formula & system & functional & remark & initial-state O 1s binding-energy shift (relative to its element's mean in the defect-free film) [eV] & initial-state O 1s binding-energy shift (relative to the same atom without the defect) [eV] \\
\hline
amorphous InGaZnO4 of low density (5.24 g/cm³) & O atom (bonded to 1 In and 2 Zn; to 2 In and 2 Zn without the defect; 1.74 Å from the defect) at an O vacancy holding two H (charge +2; as one H on metal and a hydroxyl; the missing O was bonded to 2 In and 2 Zn; nearest metals Zn at 1.9 Å, Zn at 2.0 Å, In at 2.3 Å, In at 2.7 Å and Ga at 3.5 Å) & r2SCAN & not checked against measurements; a learned potential made the glass; without the cell's charged background, about 0.2 eV higher per unit of positive charge; with the core hole its sign may differ & 0.14 & -0.20 \\